Simulation summary

Formula & Symmetry & System & Theory & Remark & Formation energy [eV/atom] \\
\hline
Mg4NiAu2 & R-3m & - & DFT-LDA & doubtful: it includes the strain energy of another functional's geometry & -0.4 \\
RbCoBiCl6 & P312 & - & GGA-PBEsol & - & -1.1 \\
CaPtCuGa$_{2}$ & No. 129 & - & r2SCAN meta-GGA & - & -0.7 \\
Ru$_{2}$BiO$_{6}$ & No. 162 & - & r2SCAN meta-GGA & - & -1.1 \\
La3TiBi5 & P63/mcm & - & r2SCAN meta-GGA & - & -0.9 \\
Mg$_{2}$Hg$_{4}$Se$_{5}$S & No. 1 & - & r2SCAN+rVV10+SOC & - & -0.7 \\
Rh2In3 & P-3m1 & - & HSE06 hybrid DFT & doubtful: it includes the strain energy of another functional's geometry & -0.5 \\
Hf$_{3}$Zr$_{3}$GaBi$_{2}$ & No. 189 & - & GGA-PBEsol & - & -0.5 \\
Zr2AuZn & P4/mmm & - & rev-vdW-DF2 & doubtful: it includes the strain energy of another functional's geometry & -0.4 \\
V$_{2}$MnBr$_{6}$ & No. 12 & 2D sheet, 1 layer & HSE06 hybrid DFT & not the ground state; doubtful: it includes the strain energy of another functional's geometry & -1.5 \\
Pt$_{3}$Ag$_{7}$ & No. 25 & - & GGA-PBEsol & - & 0.0 \\
ZrNbCN & No. 156 & - & GGA-PBEsol & - & -1.2 \\
Zr$_{3}$AlC & No. 63 & - & PET-OMat-S (machine-learned potential) & - & -0.6 \\
Zr$_{2}$Ta$_{3}$Ge$_{4}$ & No. 14 & - & r2SCAN+SOC & doubtful: it includes the strain energy of another functional's geometry & -0.7 \\
Mg$_{5}$AgSn$_{4}$ & No. 123 & - & HSE06 hybrid DFT & doubtful: it includes the strain energy of another functional's geometry & -0.1 \\
CrGaSe3 & P21/m & sheet, 1 layer & rVV10 & - & -0.4 \\
Zr$_{2}$AlSi$_{2}$ & No. 71 & - & GGA-PBEsol & - & -0.8 \\
MgCu$_{2}$SnSe$_{4}$ & No. 31 & - & optB88-vdW & doubtful: it includes the strain energy of another functional's geometry & -0.5 \\
MgHf2Ir3 & P4/mmm & - & PET-OMat-S (machine-learned potential) & - & -0.8 \\
TaW$_{3}$N$_{4}$ & No. 5 & - & r2SCAN+SOC & - & -0.5 \\
RePtFe$_{2}$ & No. 12 & - & HSE06 hybrid DFT & not the ground state; doubtful: it includes the strain energy of another functional's geometry & 0.2 \\
Hg2SeTe & R3m & - & SCAN & doubtful: it includes the strain energy of another functional's geometry & -0.2 \\
Ru$_{3}$RhCo$_{5}$ & No. 42 & - & r2SCAN meta-GGA & - & 0.2 \\
ordered Mg$_{0.5}$Cd$_{0.5}$Se & No. 8 & - & N12 & - & -0.8 \\